1. cubic Au [Fm3̄m, no. 225], freestanding (110) thin film (t = 0.73 nm), 5-layer slab: RPBE on rescaled r2SCAN geometries (remark: not checked against measurements) per-atom excess energy E_exc vs. bulk (0 K) 0.211 eV per atom, excess energy normalized by the nominal surface area at 0 K 0.68 J/m2
2. hexagonal Co [P6₃/mmc, no. 194], freestanding 0.93-nm-diameter nanowire oriented along the [101̄0] direction, 28 atoms per period: r2SCAN on rescaled PBEsol geometries (remark: not checked against measurements) per-atom excess energy E_exc vs. bulk (0 K) 0.763 eV per atom, excess energy normalized by the nominal surface area at 0 K 2.70 J/m2
3. Os [P63/mmc], free-standing 1.9 nm thick (10-10) film, 16 atomic layers, both faces Os-terminated and cut 0.79 Å above the next layer: DFT (r2SCAN) (remark: not checked against measurements; magnetic here, unlike the bulk, perhaps spuriously) per-atom excess energy E_exc vs. bulk (0 K) 0.337 eV per atom, excess energy normalized by the nominal surface area at 0 K 3.65 J/m2
4. MoSi2 [I4/mmm], free-standing 1.02 nm diameter [001] nanowire, 48 atoms per repeat, as Mo16Si32: RPBE on rescaled r2SCAN geometries (remark: not checked against measurements) per-atom excess energy E_exc vs. bulk (0 K) 0.681 eV per atom, excess energy normalized by the nominal surface area at 0 K 2.05 J/m2
5. cubic AlCo [Pm3̄m, no. 221], freestanding 1.06-nm-diameter nanowire oriented along the [111] direction, 38 atoms/cell, cell formula Al₁₉Co₁₉: DFT (PBEsol) (remark: not checked against measurements) per-atom excess energy E_exc vs. bulk (0 K) 0.735 eV per atom, excess energy normalized by the nominal surface area at 0 K 2.76 J/m2
6. Ru [P63/mmc], free-standing 0.44 nm diameter [2-1-10] nanowire, 3 atoms per repeat: RPBE on rescaled r2SCAN geometries (remark: not checked against measurements) per-atom excess energy E_exc vs. bulk (0 K) 2.329 eV per atom, excess energy normalized by the nominal surface area at 0 K 2.95 J/m2
7. cubic AlPt [P2₁3, no. 198], freestanding 0.87-nm-diameter nanowire oriented along the [100] direction, 20 atoms/cell, cell formula Al₁₀Pt₁₀: DFT (r2SCAN) (remark: not checked against measurements) per-atom excess energy E_exc vs. bulk (0 K) 0.785 eV per atom, excess energy normalized by the nominal surface area at 0 K 1.89 J/m2
8. orthorhombic NiSi [Pnma, no. 62], freestanding (100) thin film (t = 0.77 nm), 12-atomic-layer slab, Si-terminated on both sides, unrelaxed spacing of 0.87 Å to the subsurface Ni layer: PBEsol on rescaled r2SCAN geometries (remark: not checked against measurements) per-atom excess energy E_exc vs. bulk (0 K) 0.467 eV per atom, excess energy normalized by the nominal surface area at 0 K 2.42 J/m2
9. cubic W [Im3̄m, no. 229], freestanding (111) thin film (t = 3.02 nm), 33-layer slab: RPBE on rescaled r2SCAN geometries (remark: not checked against measurements) per-atom excess energy E_exc vs. bulk (0 K) 0.225 eV per atom, excess energy normalized by the nominal surface area at 0 K 3.36 J/m2
10. tetragonal Al₂Cu [I4/mcm, no. 140], freestanding (101) thin film (t = 1.12 nm), 18-atomic-layer slab, Al-terminated on both sides, unrelaxed spacing of 0.34 Å to the subsurface Cu layer: PBEsol on rescaled r2SCAN geometries (remark: not checked against measurements; partly reconstructed from the ideal cut) per-atom excess energy E_exc vs. bulk (0 K) 0.213 eV per atom, excess energy normalized by the nominal surface area at 0 K 1.33 J/m2
11. cubic Ir [Fm3̄m, no. 225], freestanding (111) thin film (t = 2.22 nm), 10-layer slab: DFT (r2SCAN) (remark: not checked against measurements) per-atom excess energy E_exc vs. bulk (0 K) 0.202 eV per atom, excess energy normalized by the nominal surface area at 0 K 2.51 J/m2
12. Nb [Im-3m], free-standing 0.94 nm thick (110) film, 4 atomic layers: PBEsol on rescaled r2SCAN geometries (remark: not checked against measurements) per-atom excess energy E_exc vs. bulk (0 K) 0.544 eV per atom, excess energy normalized by the nominal surface area at 0 K 2.29 J/m2
13. TaAs [I41md], free-standing 1.72 nm thick (100) film, 10 atomic layers: DFT (r2SCAN) (remark: not checked against measurements) per-atom excess energy E_exc vs. bulk (0 K) 0.303 eV per atom, excess energy normalized by the nominal surface area at 0 K 2.41 J/m2
14. cubic AlRh [Pm3̄m, no. 221], freestanding (100) thin film (t = 0.74 nm), 5 atomic layers, symmetric Al termination: PBEsol on rescaled r2SCAN geometries (remark: not checked against measurements) energy per atom relative to the bulk crystal at 0 K (excess atoms referenced to Al metal) 0.377 eV per atom, 0 K surface excess energy per nominal area with a metallic Al reservoir for off-stoichiometric atoms 1.71 J/m2
15. Pt [Fm-3m], free-standing 0.42 nm thick (110) film, 3 atomic layers: r2SCAN on rescaled PBEsol geometries (remark: not checked against measurements) per-atom excess energy E_exc vs. bulk (0 K) 0.949 eV per atom, excess energy normalized by the nominal surface area at 0 K 2.07 J/m2
16. cubic NiSi₂ [Fm3̄m, no. 225], freestanding (110) thin film (t = 1.14 nm), 6-layer slab: DFT (r2SCAN) (remark: not checked against measurements) per-atom excess energy E_exc vs. bulk (0 K) 0.171 eV per atom, excess energy normalized by the nominal surface area at 0 K 1.21 J/m2
17. Ag [Fm-3m], free-standing 0.46 nm diameter [100] nanowire, 4 atoms per repeat: DFT (r2SCAN) (remark: not checked against measurements) per-atom excess energy E_exc vs. bulk (0 K) 1.190 eV per atom, excess energy normalized by the nominal surface area at 0 K 1.28 J/m2
18. orthorhombic IrSi [Pnma, no. 62], freestanding (001) thin film (t = 0.63 nm), 8-atomic-layer slab, Si-terminated on both sides, unrelaxed spacing of 0.89 Å to the subsurface Ir layer: RPBE on rescaled r2SCAN geometries (remark: not checked against measurements) per-atom excess energy E_exc vs. bulk (0 K) 0.547 eV per atom, excess energy normalized by the nominal surface area at 0 K 1.90 J/m2
19. cubic Ta [Im3̄m, no. 229], freestanding (110) thin film (t = 1.87 nm), 8-layer slab: RPBE on rescaled r2SCAN geometries (remark: not checked against measurements) per-atom excess energy E_exc vs. bulk (0 K) 0.273 eV per atom, excess energy normalized by the nominal surface area at 0 K 2.22 J/m2
20. MoP [P-6m2], free-standing 1.11 nm thick (0001) film, 7 atomic layers, both faces P-terminated: RPBE on rescaled r2SCAN geometries (remark: not checked against measurements) formation energy per atom relative to the bulk compound at 0 K (chemical potential of excess atoms taken from black phosphorus) 0.174 eV per atom, 0 K surface excess energy per nominal area with a black phosphorus reservoir for off-stoichiometric atoms 1.06 J/m2
21. tetragonal Mo₂N [I4₁/amd, no. 141], freestanding (101) thin film (t = 0.37 nm), 6-atomic-layer slab with two Mo-terminated surfaces, each cleaved 0.94 Å above the underlying mixed Mo–N layer: DFT (r2SCAN) (remark: not checked against measurements; magnetic here, unlike the bulk, perhaps spuriously) per-atom excess energy E_exc vs. bulk (0 K) 1.165 eV per atom, excess energy normalized by the nominal surface area at 0 K 2.92 J/m2
22. cubic Rh [Fm3̄m, no. 225], freestanding (111) thin film (t = 3.08 nm), 14-layer slab: PBEsol on rescaled r2SCAN geometries (remark: not checked against measurements) per-atom excess energy E_exc vs. bulk (0 K) 0.133 eV per atom, excess energy normalized by the nominal surface area at 0 K 2.41 J/m2
23. Pd2Si [P-62m], free-standing 0.19 nm thick (0001) film, 1 atomic layer, both faces Pd/Si-terminated and cut 1.75 Å above the next Pd/Si layer: RPBE on rescaled r2SCAN geometries (remark: not checked against measurements) E − E_bulk per atom (0 K, μ of excess atoms set to that of diamond-cubic Si) 1.108 eV per atom, 0 K surface excess energy per nominal area with a diamond-cubic silicon reservoir for off-stoichiometric atoms 1.19 J/m2
24. cubic NTi [Fm3̄m, no. 225], freestanding 0.94-nm-diameter nanowire oriented along the [111] direction, 54 atoms/cell, cell formula Ti₂₇N₂₇: RPBE on rescaled r2SCAN geometries (remark: not checked against measurements) per-atom excess energy E_exc vs. bulk (0 K) 0.632 eV per atom, excess energy normalized by the nominal surface area at 0 K 2.47 J/m2